ordered Ga₀.₈₇₅Al₀.₁₂₅As [F4̄3m], tin-for-gallium substitution, an ordered alloy, on the 4a site with 4 As neighbours at a mean 2.46 Å / DFT-r2SCAN / Bader charge of the Sn atom (defect charge +1) 0.85 e
bare rutile SnO2(110), top Sn atom (originally bonded to 5 O) carrying 2 OiPr (the surface has 2 H on its O atoms), 1.29 nm² cell / r²SCAN+rVV10 (remark: a state may be metastable; sensitive to the slab's thickness) / Bader charge of the Sn atom 2.50 e / total Bader charge of the ligands -1.17 e / outward displacement of the Sn atom 1.15 Å / length of the Sn atom's shortest bond to the surface 2.04 Å / number of the Sn atom's remaining bonds to the surface 4